Computed values

Crystal, Space group, Case, Method, Remark, Result
PdPt5Ge2Si, No. 38, -, r2SCAN+rVV10, -, electronic density of states near the Fermi level (within about 0.2 eV) 0.198 states/eV per atom
ZrRuN2 (zirconium ruthenium nitride), No. 123, -, DFT (r2SCAN), -, electronic density of states near the Fermi level (within about 0.2 eV) 0.558 states/eV per atom; Fermi velocity averaged over the Fermi surface 3.510 10⁵ m/s; spin polarization around the Fermi energy -48.58 %; maximum atom-resolved spin moment 0.416 μ_B
Co-Ni-Cu-Zn compound Co3NiCu3Zn, No. 187, at a pressure of 6 GPa, RPBE, -, electronic density of states near the Fermi level (within about 0.2 eV) 0.791 states/eV per atom; spin polarization around the Fermi energy -53.47 %; maximum atom-resolved spin moment 1.509 μ_B
α-Ti2O3, -, -, PW91, doubtful, electronic density of states near the Fermi level (within about 0.2 eV) 0.407 states/eV per atom
Co2Ti2SiGe, P-6m2, -, DFT (r2SCAN), -, electronic density of states near the Fermi level (within about 0.2 eV) 0.674 states/eV per atom; spin polarization around the Fermi energy 0.95 %; maximum atom-resolved spin moment 1.892 μ_B
antiperovskite AlGd3C, -, "under biaxial strain of +1% in the (001) plane, other dimensions fixed", DFT-PBE, doubtful, electronic density of states near the Fermi level (within about 0.2 eV) 0.468 states/eV per atom; spin polarization around the Fermi energy -17.13 %
Hf2Zr3Ga, P-6m2, -, DFT-PBE, -, electronic density of states near the Fermi level (within about 0.2 eV) 0.865 states/eV per atom
TiLaO2S, No. 123, at a pressure of 8 GPa, DFT-PBE, -, electronic density of states near the Fermi level (within about 0.2 eV) 0.366 states/eV per atom
Nb4AsP3, C2, "+2.4% biaxial strain in the (001) plane, other dimensions held", DFT-PBEsol, -, electronic density of states near the Fermi level (within about 0.2 eV) 0.142 states/eV per atom; energy relative to the unstrained structure 25.18 meV per atom; average in-plane stress (σ_xx + σ_yy)/2 (tensile > 0) 10.25 GPa
HfZrSi2, Pmc21, +1.2% shear strain between [001] and [010], DFT-PBEsol, -, electronic density of states near the Fermi level (within about 0.2 eV) 0.255 states/eV per atom
NbSe2, -, sheet, DFT-PBEsol, -, electronic density of states near the Fermi level (within about 0.2 eV) 0.870 states/eV per atom
TaTi3Si3Ge, No. 6, -, DFT (r2SCAN), -, electronic density of states near the Fermi level (within about 0.2 eV) 0.521 states/eV per atom
ScCo2, Fd-3m, -, DFT-PBEsol, -, electronic density of states near the Fermi level (within about 0.2 eV) 1.280 states/eV per atom; spin polarization around the Fermi energy -27.05 %; maximum atom-resolved spin moment 0.843 μ_B
KSnO3 (potassium tin oxide), No. 99, -, DFT-PBE, -, electronic density of states near the Fermi level (within about 0.2 eV) 0.985 states/eV per atom
FeCoB, Fmmm, -, DFT-PBEsol, -, electronic density of states near the Fermi level (within about 0.2 eV) 0.781 states/eV per atom; spin polarization around the Fermi energy -23.23 %; maximum atom-resolved spin moment 1.912 μ_B
Mg-Al compound MgAl, No. 10, "+1% [001] uniaxial strain, lateral dimensions fixed", DFT (LDA), -, electronic density of states near the Fermi level (within about 0.2 eV) 0.447 states/eV per atom; energy relative to the unstrained structure 0.409 meV per atom; uniaxial normal stress (compression negative) 0.809 GPa